First-principles data

HSE06 run on monoclinic digallium trisulfide (space group Cc, #9) finished: magnetic moment = 0.00 μB per atom
r2SCAN run on Ni2LiSe2 (space group P-3m1, #164) finished: magnetic moment = 0.00 μB per atom